Simulation summary

Compound; Symmetry; System; Theory; Result
ZnHg₃SSeTe₂; Fmm2; -; Stillinger-Weber (force field); incompressibility 53 GPa
gamma-CuMoO₄; -; substitutional fluorine impurity at the oxygen site (site 6 of 12), 1 of 24 replaced; SOGGA; "M_tot per cell 3 Bohr magnetons; largest on-site spin moment 0.553 Bohr magnetons"
LaAuGa₅; P4/mmm; neutral missing gold atom, supercell size: 28 atoms; DFT (LDA); D(E) averaged from about 0.4 eV below to about 0.4 eV above E_F 0.448 states/eV per atom
Sc10Ge4N3; I4/mmm; C substituting for N (site 1 of 2), 1 in 6; DFT (r2SCAN); "cell parameter a 4.326 Å; c 31.55 Å; average of the 6 shortest interatomic distances from the doping site 2.183 Å; relative change in mean atomic volume 0.860 %"